formula; symmetry; functional; states at Fermi level with spin-orbit coupling [per eV per atom]
AsIrLa3; Cmcm, No. 63; r2SCAN+rVV10; 0.63